Computed values

[r2SCAN+rVV10] otherwise H-terminated Si(110), band of the bend of SiH bonded to Ge and two Si (2 modes per cell) at the reacting site before the step Cl* + H* → HCl(g) (at two bonded surface atoms (Ge-Cl and Ge-H)), lateral cell size 1.3 nm²: harmonic wavenumber (intensity-weighted mean) = 625 cm-1, harmonic wavenumber with D in place of H = 472 cm-1
[HSE06-D3(BJ)//r2SCAN+rVV10] amorphous SiO2 with 4.1 OH per nm², inhibitor layer of acetylacetone (enol) (bound by Hacac → C5H7O2* + H*, opening a bond of the surface), 1.45 nm² cell (remark: r2SCAN+rVV10 missed its lab check on layers' densities and losses; one more molecule would fit; one patch of a glass that a learned potential made; the slab has a lower form; this layer may not form): reaction energy per added molecule (from 0 to 0.7 per nm²) = -1.16 eV, reaction energy per added molecule (from 0.7 to 1.4 per nm²) = -0.43 eV
[LAK on r2SCAN geometries] amorphous InZnO_x (In/Zn = 1/1), O atom (bonded to 1 In and 3 Zn; 2.89 Å from the defect) at interstitial H (charge -1; as H on metal; nearest metals Zn at 1.7 Å, In at 1.8 Å, In at 3.1 Å, Zn at 3.1 Å and In at 3.3 Å) (remark: such values missed their lab check; a learned potential made the glass; usually not the lowest form at this charge; includes a lasting rearrangement of the glass): quadrupole coupling C_Q of ¹⁷O = 2.67 MHz
[transition-state theory on ωB97M-V//r2SCAN+rVV10] hydroxylated monoclinic ZrO2 (-111) surface with a bridging OH density of 4.5 nm⁻², tetrakis(dimethylamido)hafnium adsorbed on a full inhibitor layer of butanethiol (bound by BuSH + OH* → C4H9S* + H2O; 3.0 per nm²), lateral cell area: 1.33 nm² (remark: not checked against measurements; with estimated vibrations): Arrhenius activation energy of molecular desorption (250 °C) = 1.06 eV, log10 of the rate constant of molecular desorption in s⁻¹ (150 °C) = 6.4, log10 of the rate constant of molecular desorption in s⁻¹ (250 °C) = 8.9, log10 of the rate constant of molecular desorption in s⁻¹ (350 °C) = 10.5
[rev-vdW-DF2] Hf(HN(CH3)2)(N(CH3)2)2CpN adsorbed on Hf/N-terminated HfN(100) (remark: the program warned about an electronic state): net Bader charge on the adsorbate = -1.44 e, work function change on adsorption (one adsorbate per 1.54 nm²) = -0.25 eV, highest harmonic wavenumber of the adsorbate = 3331 cm-1
[transition-state theory on optB88-vdW//r2SCAN+rVV10] clean Mo(110), reaction Hf(NEtMe)4 → C12H31HfN4* + H* (by C-H scission; Hf(NEtMe)4 = tetrakis(ethylmethylamido)hafnium), 1.12 nm² surface unit cell, gas-phase pressure of 10 Pa (remark: r2SCAN+rVV10 missed its lab check on sticking probabilities; crowded by its periodic images): Arrhenius activation energy of the reaction from the adsorbed state (250 °C) = 0.38 eV, log10 of the rate constant of the reaction from the adsorbed state in s⁻¹ (250 °C) = 9.7, log10 of the reverse rate constant in s⁻¹ (250 °C) = 5.2, log10 of the reaction probability per collision (250 °C) = 0.0
[harmonic transition-state theory on rev-vdW-DF2] cyclo[CCCH2CH2CCHCH2CH]* + O* → cyclo[CCCH2CH2CCCH2CH]* + OH* on Ir(111) (remark: this method missed its lab check on barriers): log10 of the forward rate constant in s⁻¹ (200 °C, per site at unit coverages) = -0.1, log10 of the forward rate constant in s⁻¹ (300 °C, per site at unit coverages) = 2.3, log10 of the forward rate constant in s⁻¹ (400 °C, per site at unit coverages) = 4.0, log10 of the backward rate constant in s⁻¹ (300 °C, per site at unit coverages) = 3.6
[r2SCAN+rVV10] clean Ru(0001), RuO4 adsorbed on a full inhibitor layer of aniline (bound by aniline → C6H6N* + ½ H2; 1.9 per nm²), less one molecule per cell,, lateral cell area: 1.57 nm²: shortest distance from the molecule's O to the surface's Ru = 1.95 Å, height of the precursor's Ru above the undisturbed layer's top heavy atom = 0.6 Å, net Bader charge of the adsorbed molecule = -1.47 e